DFT results

Task: estimate the GGA-PBEsol result for ScYNaKS₄ (space group P2/m).
Answer: hole mass (harmonic mean over directions) 0.499 m_e, shear modulus (Hill average) 30.94 GPa, Young's modulus (Hill average) 77.02 GPa, Poisson's ratio (Hill average) 0.245 and longitudinal speed of sound in a polycrystal 5.550 km/s

Task: estimate the GGA-PBEsol result for Mo2AsP (space group Pmn21).
Answer: bulk modulus 204 GPa